[OFR2] Sr2Au (Fm-3m): density of states within about 0.2 eV of the Fermi level = 1.073 states/eV per atom, mean Fermi velocity = 3.524 10⁵ m/s
[DFT (LDA)] corundum-type V2O3, -3.6% (10-10) biaxial strain, out-of-plane dimension fixed: density of states within about 0.2 eV of the Fermi level = 0.595 states/eV per atom, spin polarisation near the Fermi level = 62.56 %, largest spin moment on one atom = 1.155 μB [experimental value: unstrained V2O3 (R-3c): ordered moment = 1.2 μB (for V)]
[SCAN] TaMoCo6 (P-6m2), constrained to the TaMoRh6 lattice (remark: doubtful): density of states within about 0.2 eV of the Fermi level = 0.974 states/eV per atom, spin polarisation near the Fermi level = -13.22 %, largest spin moment on one atom = 1.254 μB
[MS-PBEl] NiCoSe2 (R-3m): density of states within about 0.2 eV of the Fermi level = 0.627 states/eV per atom, mean Fermi velocity = 2.209 10⁵ m/s, spin polarisation near the Fermi level = -68.79 %, largest spin moment on one atom = 0.822 μB
[hybrid DFT (HSE06)] Ba2AuAl2 (R-3m) (remark: doubtful): density of states within about 0.2 eV of the Fermi level = 0.720 states/eV per atom
[MS1] RuNiAl2 (Fm-3m): density of states within about 0.2 eV of the Fermi level = 0.385 states/eV per atom, mean Fermi velocity = 4.262 10⁵ m/s
[DFT (r2SCAN)] SrCaPtCu (F-43m): density of states within about 0.2 eV of the Fermi level = 0.521 states/eV per atom, mean Fermi velocity = 6.113 10⁵ m/s, Drude plasma energy (mean over directions) = 5.120 eV, resistivity times mean free path, ρλ (mean over directions) = 13.27 10⁻¹⁶ Ω m²
[SCAN] SrAuSb (P-6m2): density of states within about 0.2 eV of the Fermi level = 0.126 states/eV per atom